[MACE-MPA-0 (machine-learned potential)] Ni3MnSc2 in P6_3/mmc, No. 194: elastic constant C44 = 42.80 GPa, Poisson's ratio (Hill average) = 0.303, longitudinal speed of sound in a polycrystal = 5.575 km/s, transverse speed of sound in a polycrystal = 2.963 km/s, elastic Debye temperature = 407.4 K
[DFT (r2SCAN)] Zn4Pd2Pt3 in P-3m1, No. 164, (10-10)-oriented surface, t_film = 11.1 Å: mean distance to the nearest neighbour = 2.549 Å, distance between the film's outermost nuclei = 9.858 Å, shortest distance between two atoms = 2.495 Å
[r2SCAN+SOC] InY3La12 in P4/mmm, No. 123, In_i⁰ defect, supercell size: 32 atoms: density of states within about 0.4 eV of the Fermi level = 1.246 states/eV per atom
[DFT (r2SCAN)] AlCr5 in Cmmm, No. 65, (010)-oriented surface, t_film = 12.1 Å (remark: doubtful): surface energy = 2.63 J/m2
[BEEF-vdW] CoPtGe in P3m1, No. 156, (11-20)-oriented surface, t_film = 8.1 Å (remark: doubtful: it includes the strain energy of another functional's geometry): surface energy = 1.14 J/m2
[DFT (LDA)] ZnGePAs in Cc: formation energy = -0.09 eV/atom
[HSEsol] HgCd4Se2Te3 in R3m, No. 160, (010)-oriented surface, t_film = 4.5 Å: electron affinity = 3.43 eV
[rSCAN] wurtzite AlAs in P63mc, (11-20) surface, 10.0 Å film (remark: doubtful: it includes the strain energy of another functional's geometry): surface energy = 0.77 J/m2
[DFT (PBEsol)] SrCa2Al in P4/mmm, neutral Al vacancy, 32-atom cell, from the pure elements: formation energy = 0.64 eV
[DFT (r2SCAN)] Pd5Rh in P4/mmm, No. 123, (101)-oriented surface, t_film = 10.6 Å (remark: doubtful): density of states within about 0.2 eV of the Fermi level = 1.985 states/eV per atom
[DFT (PBEsol)] W2Ta in C2/m, No. 12, (001)-oriented surface, t_film = 6.1 Å: work function = 3.98 eV
[DFT (PBEsol)] InAlSc4N6 in Cmmm, No. 65: formation energy = -1.48 eV/atom
[HISS+SOC] Bi2SnHg in Fm-3m, No. 225, (110)-oriented surface, t_film = 13.5 Å (remark: doubtful): density of states within about 0.2 eV of the Fermi level = 0.387 states/eV per atom
[optB88-vdW] Bi3Pd12Pt in P4/mmm, No. 123, V_Pd⁰ defect (site 3 of 5), supercell size: 32 atoms, reference: pure elements (remark: doubtful: it includes the strain energy of another functional's geometry): formation energy = 0.26 eV
[DFT (PBEsol)] PdAu3Cu2In3 in P-62m, neutral B interstitial, 27-atom cell: density of states within about 0.4 eV of the Fermi level = 0.283 states/eV per atom
[DFT (PBEsol)] Na2KSb, (110)-oriented slab, roughly 8 Å in thickness, outermost Na sites occupied by Li: electron affinity = 3.06 eV